Calculated properties

[r2SCAN+rVV10 with HSE06 band edges] Pd(111)/SiO2(001) (α-cristobalite type): Φ_Bn = 3.84 eV; vs measured: Pd on SiO2 (amorphous): Schottky barrier for electrons = 4.2 eV (film)